CrPdOSe (#6) by LDA -> electronic density of states near the Fermi level (within about 0.4 eV) 0.664 states/eV per atom, maximum site-projected spin moment 1.945 Bohr magnetons
ordered W0.5Mo0.5S1.25Se0.75 (#156) by PBEsol -> calculated VBM–CBM gap 0.56 eV